An O atom (bonded to 3 In and 1 Zn; 3.99 Å from the defect) at an O vacancy holding one H (charge -1; as H on metal; the missing O was bonded to 4 In; nearest metals In at 1.7 Å, In at 2.4 Å, In at 2.4 Å, In at 2.8 Å and Zn at 3.4 Å) in a-InZnO (In:Zn = 5:1) was studied in HSE06 on r2SCAN geometries (remark: such values missed their lab check; a learned potential made the glass; metals trap two of the electrons, and in HSE06 such forms are almost never as stable as charge +1), where its NQCC C_Q for ¹⁷O equals 1.92 MHz.
the Σ9 (221) symmetric tilt grain boundary about the [1-10] axis in fcc Ir (0 K tensile test normal to the GB at fixed cross section, bicrystal model with 76 sites, 5.4 Å smallest width and 13 Å GB spacing, plane waves up to 450 eV, elongation relative to the clean bicrystal, tension positive) was studied in r2SCAN meta-GGA, where its σ_nn(ε = 0%) equals -0.2 GPa, its σ_nn(ε = 3%) equals 15.3 GPa, its σ_nn(ε = 6%) equals 26.9 GPa and its σ_nn(ε = 9%) equals 33.0 GPa.
S bound to the Si vacancy in Mo3Si (trimolybdenum silicide) in Pm-3n (S adjacent to 12 Mo) was studied in r2SCAN meta-GGA (remark: rough, from a coarse k-mesh), where its V_rel equals -0.8 Å^3.
The As-F pair (As_N–F_N) in wurtzite gallium nitride in P6_3mc (total magnetic moment 1 μB for q = +1 and 0 μB for q = 0) was studied in DD-r2SCAN (remark: one charge is never the lowest (negative U)), where its E(0/+) - E_VBM equals 2.21 eV and its E_CBM - E(0/+) equals 1.48 eV.
Within optB88-vdW//rev-vdW-DF2, the reaction SiH3CH3* → CH3* + SiH3* on Si-terminated C54-TiSi2(111) precovered with 3.7 N(CH3)2 per nm² (1.36 nm² cell) (remark: the same calculation in rev-vdW-DF2 missed its lab check on clean surfaces' barriers; the layer rearranges into a higher form than its reference, and a lower one may exist) is found to have an activation energy from the adsorbed reactant of 2.03 eV, a reverse activation energy relative to the separately adsorbed products of 1.55 eV and an apparent activation energy relative to the gas-phase reactant of 1.63 eV.
AlMe2(OiPr) adsorbed on chlorinated monoclinic HfO2(-111), with 2.3 terminal Cl and 6.9 bridging Cl per nm² (molecular adsorbate, areal density 0.76 nm⁻²) was studied in r2SCAN+rVV10 (remark: not checked against measurements; counts from the monomer, though the vapour can be largely dimers), where its E_ad (negative values indicate attraction to the surface) equals -0.85 eV.
Within optB88-vdW//rev-vdW-DF2, the reaction Al(C2H5)2(EtCp)* → Al(C2H5)(EtCp)* + C2H5* on Al-terminated NiAl(100) (remark: the same calculation in rev-vdW-DF2 missed its lab check; an adsorbate's ring lies on the surface, and has nearly left its metal) is found to have an activation energy from the adsorbed reactant of 0.54 eV.
The band of the Al-O stretch of OH bonded to Al (mixed with the motion of the slab's own bonds; the lower in wavenumber of 2 such; 8 modes per cell) on AlN(0001) slab with its topmost Al atoms present as 75% Al–OH and 25% Al–H2O (slab model with a cell area of 1.0 nm²) was studied in rev-vdW-DF2 (remark: not checked against measurements; the slab has an unscreened polarization field), where its out-of-plane IR intensity per cell equals 7.2 km/mol.
Within r2SCAN+rVV10, the reaction In* + F* + Hdmae(g) → In(dmae)* + HF(g) (dmae = 2-dimethylaminoethoxide) at a top In atom (originally bonded to 6 F) on (01-12) facet of InF3 (in-plane supercell area: 1.17 nm2) (remark: not checked against measurements) is found to have a reaction energy of ligand uptake of -0.78 eV.
The Mg-F pair (Mg_Si–F_i) in 4H-silicon carbide (4H polytype, charge 0, spin 1/2, on the quasi-cubic site of Si, about Cs symmetry, nucleus: Si with 4 C at 1.86 to 1.93 Å and 1 Mg at 2.64 Å, 1.86 Å from the atom with the most spin) was studied in r2SCAN on HSE06 geometries (remark: the isotropic part lacks core polarization), where its isotropic ²⁹Si hyperfine parameter A_iso equals 26.3 MHz and its ²⁹Si dipolar hyperfine coupling T (A∥ = a_iso + 2T) equals -1.13 MHz.
The band of the Si-O stretch of O bonded to Hf and Si (mixed with the Hf-O stretch of O bonded to Hf and Si; one mode per cell) at the reacting site before the step O-Hf(OMe)3* → O-HfH(OMe)2* + H2C=O (earlier: Hf(OMe)4 monomer binds at O-H and loses OMe as MeOH) on α-cristobalite SiO2(101) surface with 4.9 single silanol groups per nm² (slab model with a cell area of 1.6 nm²) was studied in rev-vdW-DF2 (remark: not checked against measurements), where its out-of-plane IR intensity per cell equals 450 km/mol.
Within LAK on r2SCAN geometries, an O atom (bonded to 3 Ga at 1.88 to 1.95 Å) in amorphous In-Ga-Zn oxide (In:Ga:Zn = 1:4:1) (defect-free, quenched sample 3) (remark: such values missed their lab check; a learned potential made the glass) is found to have a NQCC C_Q for ¹⁷O of 4.29 MHz.
Within DD-r2SCAN, an interstitial Mo atom in α-alumina (total magnetic moment 2 μB for q = +2 and 1 μB for q = +1) (remark: such values missed their lab check) is found to have an E_em^vert (e⁻ capture, initial q = +2) of 2.66 eV, a vertical excitation energy from the defect level to the CBM, initial charge state +1 of 5.00 eV, an E_em for hole capture at q = +1 (vertical, if radiative) of 5.15 eV and a vertical hole photoionization energy of the defect in charge state +2 of 7.49 eV.
A surface In atom (bonded to 5 O, and to O of the adsorbate; 1.0 Å below the adsorbate-free surface's top heavy atom; one of 2 alike) beside intact adsorbed acetylacetone (enol) on clean (111) facet of bixbyite-structured In2O3 (0.56 nm⁻² coverage) was studied in r2SCAN+rVV10 (remark: at best metastable, as a reacted form is lower), where its d_min(In–O) equals 2.12 Å, its longest In–O bond length equals 2.43 Å and its bond length between surface In and adsorbate O equals 2.18 Å.
a single interstitial Mo atom in a-Y2O3 (ensemble mean over amorphous models, lowest-energy site in each) was studied in PBEsol on r2SCAN geometries (remark: not checked against measurements; a learned potential made the glass; an electronic state is unsure), where its E(2+/3+) - E_VBM equals 2.33 eV.
the gas-phase silylation NbI5 + SiH2Cl2 → Nb(SiHCl2)I4 + HI was studied in PW6B95-D3(BJ)//ωB97X-D3(BJ) (remark: not checked against measurements), where its ΔH‡ (298 K, singlet path, vs. separated reactants) equals 72.1 kJ mol⁻¹.
The reaction HF(g) → F(surface) + 1/2 H2(g) on F/Ag(100) with 18.1 F atoms nm⁻² adsorbed on the originally clean surface (in-plane supercell area: 1.33 nm2) was studied in rev-vdW-DF2//r2SCAN+rVV10 (remark: r2SCAN+rVV10 missed its lab check; a rebuilt layer, which a real surface needn't reach), where its mean energy of reaction for building up this coverage from zero equals 0.42 eV.
the aqueous oxidation of the Si-H bond of SiF3-H by peracetic acid with HF (stepwise oxidation mechanism, with 3 additional explicit waters, etchant as a preformed complex at 1 M) was studied in ωB97M-V/SMD//B3LYP-D4 (remark: this method missed its lab check), where its Gibbs free energy of the product complex relative to the separated reactants at 25 °C equals -473.9 kJ mol⁻¹.
a single O atom inserted into amorphous ZrB2 (averaged over cells, excluding ZPE) was studied in RPBE on rescaled r2SCAN geometries (remark: not checked against measurements; a most stable site has a host atom moved to another place, and a lower one may have been missed; a cell of the glass isn't fully settled; a learned potential made the glass), where its ΔE_sol per atom from triplet O2(g) at the lowest-energy site equals -3.38 eV.
Within rev-vdW-DF2, the CHCHCH + O → CHCHC + OH reaction with all species adsorbed on Rh(100) is found to have a d(C–H) at the transition state for the bond being cleaved of 1.37 Å, a forming H-O bond distance at the TS of 1.23 Å, a transition-state imaginary-mode wavenumber with immobile slab atoms, sign dropped of 1432 cm^-1, a net Bader charge on the adsorbate in the activated complex of -0.95 e and a zero-point energy correction to the forward activation energy of -0.12 eV.
Within harmonic transition-state theory on rev-vdW-DF2, the reaction acac* → CH3C(CH)O* + CH3CO* on Al/Ru-terminated RuAl(110) (acac: acetylacetonate) (remark: this method missed its lab check on barriers) is found to have a base-10 logarithm of the forward reaction rate constant in s⁻¹ at 200 °C of 6.1, a base-10 logarithm of the forward reaction rate constant in s⁻¹ at 300 °C of 7.4, a base-10 logarithm of the forward reaction rate constant in s⁻¹ at 400 °C of 8.3 and a log₁₀(k_−1/s⁻¹), reverse step, per site with θ = 1 for each reacting adsorbate, T = 300 °C of 2.9.
Within HISS, an O vacancy plus N close to the interface between SiO2 and the (1-100) face of GaN (0.7 Å from interface 1 on the amorphous SiO2 side) (remark: one site in one model; includes a wider rearrangement of the stack; not checked against measurements) is found to have a binding energy of N relative to a free N atom (positive if bound), charge state 0 before and after binding of 4.62 eV and a N binding energy relative to the gas-phase atom (positive when bound, electron chemical potential at the GaN CBM) of 6.54 eV.
An H atom (neighbours Ga at 1.54 Å (which has 3 O); nearest O at 2.39 and 2.78 Å) at an O vacancy with one H 2.3 Å away (charge -1; as H on metal; the missing O was bonded to 1 In and 2 Ga; the metals nearest to the vacant site are Ga at 1.5 Å, Zn at 1.6 Å, Zn at 2.3 Å, Ga at 2.5 Å and Ga at 3.0 Å) in amorphous-phase InGaZnO4 was studied in LAK on r2SCAN geometries (remark: such values missed their lab check, which had only other elements; a learned potential made the glass; metals trap two of the electrons, and in HSE06 such forms are almost never as stable as charge +1), where its ²H NMR quadrupolar coupling parameter C_Q equals 0.081 MHz and its EFG asymmetry parameter η equals 0.09.
Within HSE06 on r2SCAN geometries, an In atom (bonded to 5 O; 3.60 Å from the defect) at an O vacancy with one H 2.3 Å away (charge -1; as H on metal; the missing O was bonded to 3 In; the metals nearest to the vacant site are In at 1.3 Å, In at 2.0 Å, In at 2.5 Å, In at 3.7 Å and In at 3.8 Å) in a-InGaO (In:Ga = 3:1) (remark: such values missed their lab check, which had only other elements; a learned potential made the glass; the structure isn't a minimum in HSE06; it may ionize in a larger cell; metals trap two of the electrons, and in HSE06 such forms are almost never as stable as charge +1) is found to have a ¹¹⁵In nuclear quadrupole coupling constant (C_Q) of -201 MHz.
Ti segregated to the Rh(111)/Ru(0001) coherent interface (most stable site, one solute atom per 0.75 nm², matched at 1:1 surface cells, rotated by 0°, Ru strained by -0.6% and -0.6%) was studied in r2SCAN meta-GGA (remark: an idealized interface, with no sites tried inside the Ru), where its closest Ti-Rh separation at the solute atom equals 2.66 Å, its QTAIM charge of the Ti solute equals 1.55 e and its Ti solute Voronoi volume equals 13.6 Å^3.
Within HISS, Cu_i near the SiO2/Si3N4 interface (0.5 Å into the amorphous SiO2 from interface 2, bonded to 2 N + 2 O at charge +2, bonded to 1 N + 1 O + 2 Si at charge -1) (remark: one site in one model; a metastable level in HSE06; not converged with the cell's size; the same calculation in HSE06 missed its lab check) is found to have a 0/-1 trap level above the valence band edge of amorphous Si3N4 of 3.31 eV.
Within G0W0@ωB97X-D3(BJ)//ωB97X-D3(BJ), gaseous AgMe (name: methylsilver) (remark: not checked against measurements) is found to have a binding energy of occupied level 1, counted from the highest, with levels of like energy grouped of 8.3 eV, a binding energy of occupied level 2, counted from the highest, with levels of like energy grouped of 11.7 eV, a binding energy of occupied level 3, counted from the highest, with levels of like energy grouped of 12.0 eV, a binding energy of occupied level 4, counted from the highest, with levels of like energy grouped of 12.5 eV, a binding energy of occupied level 5, counted from the highest, with levels of like energy grouped of 13.5 eV and a binding energy of occupied level 6, counted from the highest, with levels of like energy grouped of 21.0 eV.
P-AlSe/SnS2 with GaSe-type AlSe above SnS2, AbC BccB stacking (stacking notation starts at the bottom, capitals mark anions, common in-plane lattice imposed on the layers) was studied in rev-vdW-DF2 (remark: not checked against measurements; sensitive to the choice of valence shells), where its energy relative to AbC AbbA stacking equals 3.11 meV per unit cell and its distance from the top atomic plane of the lower layer to the bottom atomic plane of the upper layer equals 3.109 Å.
Sn on Hf's site in HfSiO4 in I41/amd (charge -1, spin 1/2, about D2d symmetry, nucleus: O with 1 Si at 1.61 Å, 1 Hf at 2.17 Å and 1 Sn at 2.20 Å, 2.2 Å from the atom with the most spin, mean of 4 alike) was studied in HSE06 hybrid DFT (remark: this charge is never the stable one), where its isotropic hyperfine interaction with the oxygen-17 nucleus equals -105 MHz, its ¹⁷O dipolar hyperfine coupling T (A∥ = a_iso + 2T) equals -9.88 MHz, its ¹⁷O C_Q equals 3.24 MHz, its EFG asymmetry parameter η equals 0.83, its net unpaired spin inside the atomic Voronoi polyhedron equals 0.070 electrons and its PAW-sphere s spin population of the atom equals 0.012 electrons.
Within r2SCAN+rVV10//rev-vdW-DF2, the reaction HF* → F* + H* on Si-terminated PtSi(011) (axes b < a < c) precovered with 5.7 F per nm² (periodic surface cell of 1.58 square nanometres) (remark: the same calculation in rev-vdW-DF2 missed its lab check on clean surfaces' barriers; the surface itself rearranges; the layer rearranges into a lower form than its reference; counts from the reactant's rearranged layer; the top may be too high, as its layer is in a higher form than the reactant's) is found to have an activation energy from the adsorbed reactant of 1.29 eV.
Within transition-state theory on RPBE//r2SCAN+rVV10, the reaction CH(CH3)2* → H* + C3H6(g) (β-hydride elimination; the group's β H atom goes to a surface Ge atom that is two bonds from its site) at the two atoms of one dimer (Ge-CH(CH3)2 and Ge-H) on otherwise clean Ge(001)-2×1 (2.56 nm² cell) (remark: not checked against measurements) is found to have a log10 k (k in s⁻¹) at 300 °C of -0.9, a log10 k (k in s⁻¹) at 400 °C of 1.3 and a log10 k (k in s⁻¹) at 500 °C of 2.9.
A vacancy of Zn in zinc-blende ZnSe in F-43m (net spin 0 μB at charge 0 and 1 μB at charge -1, in a metastable form at charge -1) was studied in r2SCAN meta-GGA (remark: the spin is unsure; one charge would lose its carrier to a band; from an extrapolated curve; such values missed their lab check), where its Franck–Condon shift d_FC in charge state 0, from the geometry of charge state -1 equals 1.27 eV.